melt-quenched amorphous InGaZnO$_{4}$ (quench rate 270 K/ps), O atom (bonded to 3 Zn; 3.12 Å from the defect) at interstitial H (charge +1; as a hydroxyl; nearest metals Zn at 2.4 Å, Zn at 2.6 Å, In at 2.7 Å, Ga at 3.0 Å and In at 3.0 Å) by HSE06 on r²SCAN geometries (remark: such values missed their lab check; a learned potential made the glass; includes a lasting rearrangement of the glass) => C_Q(¹⁷O) 5.04 MHz
a-In–Ga–Zn–O with cation ratio In:Ga:Zn = 3:1:2, O atom (bonded to 4 Zn; 3.40 Å from the defect) at an O vacancy holding one H (charge +1; as H on metal; the missing O was bonded to 2 In and 2 Zn; nearest metals Zn at 1.8 Å, In at 2.1 Å, In at 2.5 Å, Zn at 2.6 Å and In at 3.1 Å) by r2SCAN (remark: such values missed their lab check; a learned potential made the glass) => C_Q(¹⁷O) 2.03 MHz, asymmetry parameter of the nuclear quadrupole interaction 0.74
a-In–Ga–Zn–O with cation ratio In:Ga:Zn = 4:2:3, O atom (bonded to 2 Ga and 1 Zn; 2.69 Å from the defect) at interstitial H (charge -1; as H on metal; nearest metals In at 1.8 Å, Ga at 2.3 Å, Ga at 2.7 Å, Zn at 2.8 Å and Zn at 3.0 Å) by r2SCAN (remark: such values missed their lab check; a learned potential made the glass; usually not the lowest form at this charge) => C_Q(¹⁷O) 5.52 MHz, asymmetry parameter of the nuclear quadrupole interaction 0.40
amorphous In-Ga-O with In:Ga = 1:1, O atom (bonded to 1 In and 2 Ga at 1.85 to 2.11 Å), undefected host, quenched structure no. 2 by LAK on r²SCAN geometries (remark: such values missed their lab check; a learned potential made the glass) => C_Q(¹⁷O) 4.45 MHz
amorphous In-Ga-Zn oxide (In:Ga:Zn = 5:1:3), O atom (bonded to 4 In at 2.16 to 2.35 Å), defect-free, quenched sample 1 by r²SCAN with semicore states (remark: such values missed their lab check; a learned potential made the glass) => C_Q(¹⁷O) -2.31 MHz
a-In–Ga–Zn–O with cation ratio In:Ga:Zn = 1:1:4, O atom (bonded to 1 In and 3 Zn at 1.95 to 2.12 Å), undefected host, quenched structure no. 3 by LAK on r²SCAN geometries (remark: such values missed their lab check; a learned potential made the glass) => C_Q(¹⁷O) 1.37 MHz
amorphous In-Zn-O with In:Zn = 2:1, O atom (bonded to 2 In and 2 Zn; 3.92 Å from the defect) at an O vacancy (charge 0; the missing O was bonded to 2 In and 2 Zn; nearest metals In at 1.7 Å, Zn at 2.2 Å, In at 2.4 Å, Zn at 2.6 Å and Zn at 3.3 Å) by LAK on r²SCAN geometries (remark: such values missed their lab check; a learned potential made the glass) => C_Q(¹⁷O) 2.02 MHz